Calculated properties

[r2SCAN] Na4SbO5 (space group I4): electron mass m* in the basal (ab) plane = 2.0 m_e, electron effective mass along c = 14 m_e
[HSE06] RaBeH4 (space group Ama2): computed smallest direct band-gap energy Eg,dir = 4.79 eV, computed Eg^SOC = 4.69 eV, computed minimum direct band gap with spin-orbit coupling = 4.76 eV
[r2SCAN] V5Ru6Pt (space group Immm): formation enthalpy = -0.29 eV/atom
[r2SCAN] BaCa7Mg5 (space group Imm2): C44 = 7.0 GPa, C55 = 7.7 GPa, C66 = 11.5 GPa
[r2SCAN] Y4Rh2InGe4 (space group C2/m): g(EF) = 0.54 per eV per atom
[r²SCAN+rVV10] SbTe (space group Imm2): number of electrons in occupied 5p states per Te atom = 4.2, barycentre of the filled part of the Te 5p band referenced to the Fermi energy = -2.67 eV
[r²SCAN+rVV10] SrCa3Pb2Te6 (space group C2/m): average Bader charge of Sr = 1.47 e, average Bader charge of Ca = 1.47 e, average Bader charge of Pb = 0.83 e, average Bader charge of Te = -1.26 e
[r²SCAN+rVV10] C14H18F6N2O2 (space group P-1): bulk-to-shear modulus ratio = 2.42, P-wave velocity VP = 3.70 km s⁻¹, transverse wave speed cT = 1.91 km s⁻¹, vm = 2.14 km s⁻¹, θD = 311 K, minimal lattice thermal conductivity (k_min) = 1.0 W/m·K
[r²SCAN+rVV10] rock-salt NdSe (space group Fm-3m): unscreened free-electron (Drude) plasma energy = 6.42 eV, lowest plasmon frequency = 2.59 eV, transparency bandwidth above the plasmon resonance = 0.04 eV, plasmonic quality factor −ε1/ε2 at 633 nm = 3.1, absorptance averaged over the solar spectrum in the opaque limit = 29 %, visible transmittance T_vis at a film thickness of 10 nm = 83 %
[r2SCAN] Rh2Pd (space group P-3m1): Im ε_inter at ħω = 0.5 eV = 225, Im ε_inter at ħω = 0.75 eV = 121, Im ε_inter at ħω = 1 eV = 67, Im ε_inter at ħω = 1.25 eV = 44, Im ε_inter at ħω = 1.5 eV = 34, Im ε_inter at ħω = 2 eV = 25
[r2SCAN] ScInIrO6 (space group P-31c): pressure derivative of the band gap = -3.3 meV/GPa, computed ∂Eg/∂(ln V) = 0.54 eV, computed dE_g^dir/d ln V = 0.65 eV, d ln M/d ln V = 0.23, bulk modulus (K) = 161 GPa
[r²SCAN+U shifted to the HSE06 gap] 6H-A Ba3NiSb2O9: ordinary-ray index of refraction at a wavelength of 589 nm = 1.99, refractive index n in the crystallographic c direction at λ = 589 nm = 2.00
[r2SCAN] PbTi3O7 (space group P21/m): E(VB) − E(VB−1) = 0.00 eV
[r²SCAN+rVV10] C5H4AgN2O6Re (space group P2_1/c): C11 = 32.9 GPa, C12 = 18.7 GPa, C13 = 23.3 GPa, C22 = 22.4 GPa, C23 = 13.3 GPa, C33 = 59.5 GPa
[r²SCAN+rVV10] LiAg2IBr2 (space group Cmc21): average Bader charge of Li = 0.89 e, average Bader charge of Ag = 0.45 e, average Bader charge of I = -0.57 e, average Bader charge of Br = -0.61 e
[r2SCAN] CrMn5Co6 (space group Immm): volume = 11.8 Å3/atom